Computed values

Crystal  Symmetry  Case  Method  Remark  Result
TiPt7  I4/mmm  -  r²SCAN  -  volume per atom 15.2 Å3/atom
triclinic Mg11InSe8S4  P1, #1  treated as non-magnetic  HSEsol  -  ΔEf -1.35 eV/atom
tetragonal CaY4Sb4Te  I4/m, #87  H interstitial defect  r²SCAN  -  net cell magnetic moment change ΔM for one added H atom 0.00 Bohr magnetons
monoclinic SrMgCdP2  Cm, #8  (001) surface plane  GGA-PBEsol  -  surface energy 0.68 J/m²
tetragonal beryllium tungstate (BeWO4)  I-4, #82  -  r²SCAN+rVV10  -  bulk modulus B0 7 GPa
Li2MgZn2Sn2S8  P-4  -  r²SCAN  -  mass density 3.30 g/cm^3; E_coh per atom 3.51 eV/atom
Ti2SiC MAX phase  -  (10-10) surface plane  r²SCAN+rVV10  -  WF 4.17 eV
Ho2Ge2O7  C2/m  (111) surface  r²SCAN  -  surface energy 1.25 J/m²
monoclinic La2Hf3Nb2N7  Pm, #6  -  r²SCAN  -  total magnetic moment per atom 0.00 μB/atom
cubic CoNiSb  F-43m, #216  -  r²SCAN  -  mass density 8.26 g/cm^3; formation energy ΔEcp relative to the most competing phases 200 meV/atom; E_coh per atom 3.95 eV/atom; N(EF) 0.85 per eV per atom
AcTa2Ru3  P4/mmm  -  r²SCAN  -  volume per atom 18.5 Å3/atom
tetragonal Ti3VReNiO  I4_1md, #109  (001) surface plane  r²SCAN  -  surface energy 2.68 J/m²
Tl2TiF6  P-3m1  -  r²SCAN  -  weighted surface energy γ̄ (Wulff shape) 0.16 J/m²; relative area of the most exposed facet family in the Wulff construction 47 %; flatness of the Wulff construction 1.07; particle elongation (Gibbs–Wulff construction) 1; equilibrium morphology sphericity 0.91; 5 nm particle formation energy -2.978 eV/atom
LiLa3SiS7  P63  (10-10) surface, against: water  r²SCAN+rVV10  about 1.1 eV less on a face of like energy  ionisation potential from a semi-local functional 5.92 eV; E_vac − E_CBM (semilocal DFT) 3.69 eV
monoclinic Nb22Se5S6  C2/m, #12  -  r²SCAN  -  ΔEf -0.68 eV/atom
cubic Sc6InGa  Fm-3m, #225  -  r²SCAN  -  maximum local moment m_max 0.48 Bohr magnetons; magnetisation μ0M 0.25 T; spin polarization ratio at the Fermi energy (absolute value) 73 %; E(lowest non-FM order) − E(FM) 11 meV per magnetic atom